DFT results

Na3Sr3TcO8 in R-3m
functional: r2SCAN
splitting of the top two valence bands: 0.00 eV